DFT results

- low-density non-crystalline InGaZnO4 (mass density 4.75 g/cm³), O atom (bonded to 2 In and 1 Ga; 3.40 Å from the defect) at an O vacancy (charge +2; the missing O was bonded to 3 In and 1 Ga; nearest metals In at 2.0 Å, Ga at 2.2 Å, In at 2.4 Å, In at 2.8 Å and Zn at 3.5 Å): LAK on r2SCAN geometries (remark: such values missed their lab check; a learned potential made the glass) ¹⁷O NMR quadrupolar coupling parameter C_Q 3.40 MHz